Simulation summary

1. tetragonal PbSnBeSe3 [I4mm]: PBEsol volume 24.1 Å³ per atom
2. triclinic SrCdGe2As4 [P1]: PET-OMat-S (machine-learned potential) (remark: without LO-TO splitting) highest zone-center phonon 270 cm⁻¹
3. cubic Sn3As4 [P-43m], external pressure of 1 GPa: r2SCAN (remark: without LO-TO splitting) highest zone-center phonon 228 cm⁻¹
4. LaTlTe2 [R-3m]: WC electron effective mass 0.78 electron masses
5. triclinic Al5GaN5As [P1]: DD-PBE0 calculated smallest direct gap 2.230 eV
6. monoclinic Ba2Au2HfS5 [C2/m]: PBEsol (remark: without LO-TO splitting) highest zone-center phonon 323 cm⁻¹
7. tetragonal PbPtO4 [I4_1md]: B3PW91 calculated band gap 2.23 eV
8. rhombohedral PAt3 [R-3], cell parameters taken from AsAt3: vdW-DF2 shear modulus (Hill average) 3.87 GPa, Young's modulus (Hill average) 9.86 GPa, elastic constant C11 12.70 GPa, elastic constant C12 4.32 GPa, elastic constant C13 4.76 GPa